DFT results

the reaction SiF3* → SiF2* + F* on Rh(100); optB88-vdW//rev-vdW-DF2 (remark: not checked against measurements); ΔrE for separately adsorbed species 0.73 eV